Calculated properties

manganese(II) carbodiimide (space group R-3m, rhombohedral) by HSE06 -> formation energy -0.28 eV atom⁻¹
La2Mg3Bi4 (space group P-3m1, trigonal) by PBE -> formation energy -0.58 eV atom⁻¹
Ba2Ca3Fe2H13 (space group R3m, rhombohedral) by r²SCAN -> formation energy -0.51 eV atom⁻¹
CsCdP7 (space group P321, trigonal) by r²SCAN -> formation energy -0.26 eV atom⁻¹
V11Rh5 (space group P-4m2, tetragonal) by r²SCAN -> formation energy -0.36 eV atom⁻¹
α-Pb2BiVO6 by r2SCAN+rVV10 -> formation energy -1.84 eV atom⁻¹
CdI2-type titanium(IV) telluride by r2SCAN+rVV10 -> formation energy -0.83 eV atom⁻¹; vs experiment: formation enthalpy = -50.9 kcal/mol
Rb2MgCdH6 (space group Fm-3m, cubic) by r²SCAN -> formation energy -0.20 eV atom⁻¹
FeOCl·H2O (space group P21) by r2SCAN+rVV10 -> formation energy -1.22 eV atom⁻¹
Mn4Co5Sn (space group R-3m) by PBE -> formation energy -0.02 eV atom⁻¹
Sr2ScNbO6 (space group Fm-3m) by r2SCANh -> formation energy -3.42 eV atom⁻¹
AgGaCl5 (space group C2/m, monoclinic) by r2SCAN+rVV10 -> formation energy -1.01 eV atom⁻¹
CaEu4N3 (space group R3m, rhombohedral) by r²SCAN -> formation energy -0.98 eV atom⁻¹
BaSc2OF6 (space group Amm2, orthorhombic) by r²SCAN -> formation energy -4.12 eV atom⁻¹
Li2Y2CdTe5 (space group P3m1, trigonal) by r2SCAN+rVV10 -> formation energy -1.31 eV atom⁻¹
Pb2ThO4 (space group P4/nmm) by r²SCAN -> formation energy -2.49 eV atom⁻¹